Simulation summary

Calculations on Lu on Hf's site next to Ta on Hf's site in monoclinic HfO2 (P21/c) (charge 0, atom: Lu with 7 O at 2.14 to 2.31 Å, part of the defect) with r2SCAN ΔSCF (remark: such values missed their lab check, which had only other elements) yield a core-level Lu 4d binding-energy shift (relative to Lu on Hf's site at charge -1) of 0.29 eV, an initial-state part of the Lu 4d shift (relative to Lu on Hf's site at charge -1) of 0.30 eV and a final-state (screening) part of the Lu 4d shift (relative to Lu on Hf's site at charge -1) of -0.01 eV.